Calculated properties

CCSD(T)//ωB97X-D3(BJ) gives electron-impact cracking of MgFCl gas to MgF⁺ + Cl + 2e⁻ (remark: not checked against measurements) a thermochemical threshold E$_{th}$(0 K) of 12.53 eV.

scalar-relativistic ωB97M-V gives a neutral I atom interacting with a neutral Cs atom in vacuum (lowest state found, E(AB) − E(A) − E(B)) (remark: not checked against measurements) an interaction energy ΔE$_{int}$ at 2.4 Å of 0.595 eV, an interaction energy ΔE$_{int}$ at 2.6 Å of -1.668 eV and an interaction energy ΔE$_{int}$ at 2.8 Å of -2.876 eV.

transition-state theory on r²SCAN+rVV10 predicts that 3-hexyne adsorbed on native cobalt oxide, modelled as wurtzite CoO(0001) with 5.7 bridging OH/nm² (1.40 nm² supercell, gas pressure 10 Pa) (remark: not checked against measurements) has a common logarithm of the fraction of sites occupied by the intact molecule at equilibrium at 250 °C, disregarding reactions of -6.1.

r²SCAN with HSE06 band edges predicts that a Pt$_{Si}$ center in β-trisilicon tetranitride (remark: spin-orbit coupling matters here, and is left out; less sure for a partly filled d or f shell; the host's gap may be too narrow) has a charge-state transition level (+/0) referenced to the VBM of 1.17 eV, a charge-state transition level (+/0) under the CBM of 4.60 eV, a charge-state transition level (0/-) referenced to the VBM of 2.28 eV and a charge-state transition level (0/-) under the CBM of 3.49 eV.